At the r2SCAN level, Fe2PtNi5 (Cmmm) shows a DOS near E$_{F}$ (about ±0.4 eV) of 0.551 states/eV per atom, a spin polarisation of the electronic states near the Fermi level of -52.30 % and a largest local spin magnetic moment μ$_{spin}$ of 3.364 Bohr magnetons.
According to HSE12s, the (10-10) Mo$_{2}$PtC surface (P-3m1, trigonal) (7.5 Å thick) has a DOS near E$_{F}$ (about ±0.2 eV) of 0.428 states/eV per atom.